DFT results

Within DFT (r2SCAN), amorphous hafnium silicate with a crystalline titanium nitride metal gate (remark: a learned potential made the glass) is found to have a work function of the parted electrode of 2.731 eV and a unrelaxed work of separation of 1.094 J/m².